First-principles data

- Pca21 Sr:HfO2 (6.25% Sr on the cation sublattice, 3.12% compensating V_O on the O sublattice, dopants filling adjacent (001) cation planes in sequence), zero stress, Hf30Sr2O62 supercell, single domain, axis 1 ∥ long axis, axis 3 ∥ P (fluorite reference): LDA (remark: not checked against measurements) d33 piezoelectric coefficient -2.8 pm/V, d31 piezoelectric coefficient 1.3 pm/V, d32 piezoelectric coefficient -6.9 pm/V, d15 piezoelectric coefficient 0.3 pm/V, d24 piezoelectric coefficient 7.2 pm/V, thin-film piezoelectric coefficient d33,f along c, substrate-clamped -4.35 pm/V
- Mg-substituted wurtzite ZnS (8.33% cation-site substitution), fully relaxed, single Zn44Mg4S48 SQS, single domain: r2SCAN+rVV10 (remark: not checked against measurements) d33 piezoelectric coefficient 2.8 pm/V, d31 piezoelectric coefficient -1.7 pm/V, d15 piezoelectric coefficient -5.1 pm/V, thin-film piezoelectric coefficient d33,f along c, substrate-clamped 1.71 pm/V